Computed values

rev-vdW-DF2 run on Nb1 S6 V1 Zr1 (P3m1) finished: ΔH_f = -1.25 eV/atom
SOGGA run on Au1 Cd1 Y4 Zn2 (Pmm2) finished: ΔH_f = -0.46 eV/atom
DFT (PBEsol) run on Cr1 Cu1 Ga2 Ir2 Ti2 (P-4m2) finished: ΔH_f = -0.55 eV/atom
RPA@r2SCAN run on In3 Pd2 Y1 (P6/mmm) finished: ΔH_f = -0.59 eV/atom
MS-PBEl run on Cu3AgZn2Si2S8 (C2) (remark: doubtful: it includes the strain energy of another functional's geometry) finished: ΔH_f = -0.44 eV/atom
DFT (PBEsol) run on Ag1 B1 Ti1 (P-3m1) finished: ΔH_f = -0.54 eV/atom
AM05 run on Ag3HfBr7 (Cm) (remark: doubtful: it includes the strain energy of another functional's geometry) finished: ΔH_f = -0.83 eV/atom
PET-OMat-S+D3(BJ) (machine-learned potential) run on Hg3 Mg2 Te5 (I-4m2) finished: ΔH_f = -0.37 eV/atom
PET-OMat-S (machine-learned potential) run on Fe1 Ni3 Pt1 (Cmcm) finished: ΔH_f = -0.11 eV/atom
HSE06 hybrid DFT run on CuAu-ordered copper aluminum sulfide (remark: doubtful: it includes the strain energy of another functional's geometry) finished: ΔH_f = -0.96 eV/atom
PET-MAD-S 1.6 (machine-learned potential) run on hexagonal bromide of Millon's base finished: ΔH_f = 0.07 eV/atom [measured: Hg2NBr (phase not stated): formation enthalpy 15 kcal/mol, or 0.163 eV/atom]
MACE-MPA-0 (machine-learned potential) run on S1 Sn1 U1 (P4/nmm) finished: ΔH_f = -0.82 eV/atom